Computed values

Within HSE06, Ga on Sn's site next to Sb on Sn's site in rutile SnO2 [P42/mnm] (charge +1, spin 1/2, about Cs symmetry, nucleus: Sn with 6 O at 2.05 to 2.09 Å, 4.72 Å from the atom with the most spin, mean of 2 alike) is found to have an integrated spin magnetization in the atom's Voronoi volume of 0.000 electrons and a d-orbital spin population in the atom's PAW sphere of 0.001 electrons.